First-principles data

BaSi6ON8 (Imm2), gap: HSE06, wavelength: 589, thickness: 500 by r2SCAN => theoretical Kane parameter E_p for the transition across the lowest direct bandgap 0.19 eV
FeVO4-II, gap: HSE06, wavelength: 193, thickness: 500 by r²SCAN+U => theoretical Kane parameter E_p for the transition across the lowest direct bandgap 0.00 eV
Sr3Ru2O9 (P-1) by r2SCAN => theoretical Kane parameter E_p for the transition across the lowest direct bandgap 0.00 eV
InAlS3 (P61) by r²SCAN+rVV10 => theoretical Kane parameter E_p for the transition across the lowest direct bandgap 1.02 eV
chalcopyrite CuAlSe2 (I-42d) by r2SCAN => theoretical Kane parameter E_p for the transition across the lowest direct bandgap 1.84 eV
FeTiO3 (P-1) by r²SCAN+U => theoretical Kane parameter E_p for the transition across the lowest direct bandgap 0.05 eV, theoretical optical absorption edge minus bandgap 0.07 eV, refractive-index anisotropy at 589 nm 0.165, refractive index at a wavelength of 589 nm 2.87; vs measured: FeTiO3 (ilmenite, R-3): refractive index = 2.7 (at 589 nm, in the basal plane)
4H-ZnS (P63mc) by r2SCAN => theoretical Kane parameter E_p for the transition across the lowest direct bandgap 7.21 eV
CdBeS2 (Pna2_1), gap: HSE06, wavelength: 589, thickness: 500 by r2SCAN => theoretical Kane parameter E_p for the transition across the lowest direct bandgap 2.37 eV
Gd2W3O12 (Pbcn) by r²SCAN+U => theoretical Kane parameter E_p for the transition across the lowest direct bandgap 0.23 eV, theoretical optical absorption edge minus bandgap 0.05 eV, refractive-index anisotropy at 589 nm 0.007, refractive index at a wavelength of 589 nm 1.80
KAg2AsO4 (I-42m), gap: HSE06, wavelength: 589, thickness: 500 by r2SCAN => theoretical Kane parameter E_p for the transition across the lowest direct bandgap 0.54 eV
Cu2SiSe3 (Cc) by r2SCAN => theoretical Kane parameter E_p for the transition across the lowest direct bandgap 1.87 eV
PbGa2O5 (Cmcm), gap: HSE06, wavelength: 589, thickness: 500 by r2SCAN => theoretical Kane parameter E_p for the transition across the lowest direct bandgap 0.00 eV
rooseveltite (BiAsO4) by r2SCAN => theoretical Kane parameter E_p for the transition across the lowest direct bandgap 0.59 eV
Mg4CdTe5 (P3m1) by r2SCAN => theoretical Kane parameter E_p for the transition across the lowest direct bandgap 7.30 eV
Ta2O5 (Pmmn) by r2SCAN => theoretical Kane parameter E_p for the transition across the lowest direct bandgap 0.00 eV
CaGeO3 wollastonite (P-1) by r2SCAN => theoretical Kane parameter E_p for the transition across the lowest direct bandgap 0.52 eV